Simulation summary

- C₆H₆INO (P2₁): DFT (LDA) hole mass (harmonic mean over directions) 1.488 m_e